At the HSE06 level, a C_O center in wurtzite OZn [#186] (charge -1, spin 1/2, about C1 symmetry, nucleus: Zn with 1 C at 1.96 Å and 3 O at 1.98 to 2.03 Å, 1.96 Å from the atom with the most spin) shows a ⁶⁷Zn electric quadrupole coupling e²qQ/h of -16.6 MHz, an EFG asymmetry parameter η of 0.45, a local spin population from Voronoi analysis of 0.066 electrons, a PAW-sphere s spin population of the atom of 0.018 electrons, a net p-electron spin within the atom's projector augmented-wave sphere of 0.025 electrons and an atomic d spin population ρ_d (PAW sphere) of 0.021 electrons.
According to HSE06, a V_Zn center in indium gallium zinc oxide InGaZnO4 [#10] (Ga and Zn ordered in rows, charge -1, spin 1/2, about Cs symmetry, nucleus: Zn with 4 O at 1.96 to 2.02 Å, 4.39 Å from the atom with the most spin) (remark: this charge is never the stable one) has a ⁶⁷Zn electric quadrupole coupling e²qQ/h of 6.34 MHz, an EFG asymmetry parameter η of 0.19, a local spin population from Voronoi analysis of 0.002 electrons, a PAW-sphere s spin population of the atom of -0.001 electrons and an atomic d spin population ρ_d (PAW sphere) of 0.002 electrons.